Computed values

HSE06 at r2SCAN's lattice gives In on Ga's site next to Li on Ga's site in wurtzite GaN (P63mc) (charge -2, Cs symmetry) a mean distance from Li to 4 N neighbours (for the defect's Li) of 2.025 Å.